DFT results

PBEsol, with HSE06's band energies predicts that As2Te2S (R-3m) (remark: not converged) has an electron mobility μe along the most favorable axis, from full electron–phonon matrix elements of 1500 cm2/V·s and an electron mobility perpendicular to the c axis of 1500 cm2/V·s.
PBEsol, with HSE06's band energies predicts that Na2PdH4 (I4/mmm) (carriers: electrons) has an electron mobility μe along the most favorable axis, from full electron–phonon matrix elements of 56 cm2/V·s, an electron mobility perpendicular to the c axis in a tetragonal, trigonal or hexagonal crystal of 36 cm2/V·s, an electron mobility along [001] (tetragonal) or [0001] (trigonal or hexagonal) of 56 cm2/V·s, an n-type weighted mobility μn(md*/m0)^(3/2) of 20 cm2/V·s, an electron momentum relaxation time of 12 fs and an abs(S) at ne = 10¹⁸ cm⁻³ (same model) of 430 μV K⁻¹.
PBEsol, with HSE06's band energies predicts that SnAl2ZnAs4 (I-42m) (carriers: electrons) has an electron mobility μe along the most favorable axis, from full electron–phonon matrix elements of 1600 cm2/V·s, an electron mobility perpendicular to the c axis in a tetragonal, trigonal or hexagonal crystal of 1600 cm2/V·s, an electron mobility along [001] (tetragonal) or [0001] (trigonal or hexagonal) of 1100 cm2/V·s, an n-type weighted mobility μn(md*/m0)^(3/2) of 240 cm2/V·s, an electron momentum relaxation time of 150 fs and an abs(S) at ne = 10¹⁸ cm⁻³ (same model) of 310 μV K⁻¹.
PBEsol, with HSE06's band energies gives AlTe (P63/mmc) (carriers: electrons) an electron mobility μe along the most favorable axis, from full electron–phonon matrix elements of 99 cm2/V·s, an electron mobility perpendicular to the c axis in a tetragonal, trigonal or hexagonal crystal of 99 cm2/V·s, an electron mobility along [001] (tetragonal) or [0001] (trigonal or hexagonal) of 80 cm2/V·s, an n-type weighted mobility μn(md*/m0)^(3/2) of 190 cm2/V·s, an electron momentum relaxation time of 23 fs and an abs(S) at ne = 10¹⁸ cm⁻³ (same model) of 500 μV K⁻¹.
PBEsol, with HSE06's band energies predicts that ZnCdPrKS4 (P3m1) (carriers: electrons) has an electron mobility μe along the most favorable axis, from full electron–phonon matrix elements of 45 cm2/V·s, an electron mobility perpendicular to the c axis in a tetragonal, trigonal or hexagonal crystal of 45 cm2/V·s, an n-type weighted mobility μn(md*/m0)^(3/2) of 25 cm2/V·s, an electron momentum relaxation time of 12 fs, an abs(S) at ne = 10¹⁸ cm⁻³ (same model) of 460 μV K⁻¹ and a HSE06 electron DOS effective mass of 0.77 m₀.
PBEsol, with HSE06's band energies gives RhCsTe2 (R-3m) (carriers: electrons) an electron mobility μe along the most favorable axis, from full electron–phonon matrix elements of 1300 cm2/V·s, an electron mobility perpendicular to the c axis in a tetragonal, trigonal or hexagonal crystal of 1300 cm2/V·s, an electron mobility along [001] (tetragonal) or [0001] (trigonal or hexagonal) of 200 cm2/V·s, a μw (n-type) of 850 cm2/V·s, an electron momentum relaxation time of 140 fs and an abs(S) at ne = 10¹⁸ cm⁻³ (same model) of 400 μV K⁻¹.
PBEsol, with HSE06's band energies gives α-PbO2-type SnO2 (carriers: electrons) an electron mobility μe along the most favorable axis, from full electron–phonon matrix elements of 430 cm2/V·s, an n-type weighted mobility μn(md*/m0)^(3/2) of 41 cm2/V·s, an electron momentum relaxation time of 52 fs, an abs(S) at ne = 10¹⁸ cm⁻³ (same model) of 250 μV K⁻¹, an acoustic phonon contribution to electron resistivity (to the nearest 5%) of 0.00 % and a HSE06 electron DOS effective mass of 0.22 m₀.
PBEsol, with HSE06's band energies predicts that Sn4Ba2Te5Se (P-3m1) (carriers: both) has an electron mobility μe along the most favorable axis, from full electron–phonon matrix elements of 290 cm2/V·s, an electron mobility perpendicular to the c axis in a tetragonal, trigonal or hexagonal crystal of 290 cm2/V·s, an electron mobility along [001] (tetragonal) or [0001] (trigonal or hexagonal) of 6 cm2/V·s, an n-type weighted mobility μn(md*/m0)^(3/2) of 30 cm2/V·s, an electron momentum relaxation time of 23 fs and an abs(S) at ne = 10¹⁸ cm⁻³ (same model) of 330 μV K⁻¹.
PBEsol, with HSE06's band energies predicts that zinc-blende AlSb (carriers: electrons) has an electron mobility μe along the most favorable axis, from full electron–phonon matrix elements of 350 cm2/V·s, an n-type weighted mobility μn(md*/m0)^(3/2) of 540 cm2/V·s, an electron momentum relaxation time of 70 fs, an abs(S) at ne = 10¹⁸ cm⁻³ (same model) of 460 μV K⁻¹, an acoustic phonon contribution to electron resistivity (to the nearest 5%) of 35 % and a HSE06 electron DOS effective mass of 1.33 m₀.
PBEsol, with HSE06's band energies gives A-La2O3 (carriers: electrons) an electron mobility μe along the most favorable axis, from full electron–phonon matrix elements of 15 cm2/V·s, an electron mobility perpendicular to the c axis in a tetragonal, trigonal or hexagonal crystal of 13 cm2/V·s, an electron mobility along [001] (tetragonal) or [0001] (trigonal or hexagonal) of 15 cm2/V·s, an n-type weighted mobility μn(md*/m0)^(3/2) of 37 cm2/V·s, an electron momentum relaxation time of 10 fs and an abs(S) at ne = 10¹⁸ cm⁻³ (same model) of 530 μV K⁻¹.
PBEsol, with HSE06's band energies gives SnSrN2 (R-3m) (carriers: electrons) an electron mobility μe along the most favorable axis, from full electron–phonon matrix elements of 1000 cm2/V·s, an electron mobility perpendicular to the c axis in a tetragonal, trigonal or hexagonal crystal of 1000 cm2/V·s, an electron mobility μe in the [001] direction of 770 cm2/V·s, an n-type weighted mobility μn(md*/m0)^(3/2) of 69 cm2/V·s, an electron momentum relaxation time of 98 fs and an abs(S) at ne = 10¹⁸ cm⁻³ (same model) of 220 μV K⁻¹.
PBEsol, with HSE06's band energies gives WSe2 (R3m) (carriers: electrons) an electron mobility μe along the most favorable axis, from full electron–phonon matrix elements of 1600 cm2/V·s, an electron mobility perpendicular to the c axis of 1300 cm2/V·s, an electron mobility along [001] (tetragonal) or [0001] (trigonal or hexagonal) of 1600 cm2/V·s, an n-type weighted mobility μn(md*/m0)^(3/2) of 1200 cm2/V·s, an electron momentum relaxation time of 320 fs and an abs(S) at ne = 10¹⁸ cm⁻³ (same model) of 420 μV K⁻¹.
PBEsol, with HSE06's band energies gives Th3P4-type Ti3N4 (carriers: electrons) an electron mobility μe along the most favorable axis, from full electron–phonon matrix elements of 490 cm2/V·s, an n-type weighted mobility μn(md*/m0)^(3/2) of 280 cm2/V·s, an electron momentum relaxation time of 130 fs, an abs(S) at ne = 10¹⁸ cm⁻³ (same model) of 390 μV K⁻¹, an acoustic phonon contribution to electron resistivity (to the nearest 5%) of 5 % and a HSE06 electron DOS effective mass of 0.69 m₀.
PBEsol, with HSE06's band energies predicts that ZnBeS2 (I-42d) (carriers: both) has an electron mobility μe along the most favorable axis, from full electron–phonon matrix elements of 250 cm2/V·s, an electron mobility perpendicular to the c axis in a tetragonal, trigonal or hexagonal crystal of 250 cm2/V·s, an electron mobility along [001] (tetragonal) or [0001] (trigonal or hexagonal) of 130 cm2/V·s, an n-type weighted mobility μn(md*/m0)^(3/2) of 56 cm2/V·s, an electron momentum relaxation time of 48 fs and an abs(S) at ne = 10¹⁸ cm⁻³ (same model) of 330 μV K⁻¹.